DFT results

* MnCrO$_3$ (P-1): r2SCAN+U (remark: without LO-TO splitting) maximum zone-center phonon frequency (no LO-TO splitting) 663 cm-1
* β-silver aluminum oxide, free holes: r2SCAN + spin-orbit coupling (remark: The undoped crystal's own electrons and holes change the coefficient by 10 μV/K or more up to 10¹⁸ per cm³ at 900 K, and the second set's often at heavier doping and lower temperature too. Those values hang on the gap, and on giving electrons and holes the same relaxation time. r2SCAN usually makes a gap too narrow. HSE06 gives these bands a gap of 2.35 eV) thermoelectric power (TEP) at 600 K with doping of 1e+18 per cubic centimetre 822 μV K⁻¹, thermoelectric power (TEP) at 600 K with doping of 1e+19 per cubic centimetre 624 μV K⁻¹, thermoelectric power (TEP) at 600 K with doping of 1e+20 per cubic centimetre 426 μV K⁻¹, thermoelectric power (TEP) at 600 K with doping of 1e+21 per cubic centimetre 236 μV K⁻¹